HSE06, on the structure from r2SCANh, of the electrons alone, at long wavelengths gives ClI₅Zn₂ (C2, No. 5) a HSE06 refractive index of 2.008 and a HSE06-calculated refractive-index anisotropy Δn of 0.617.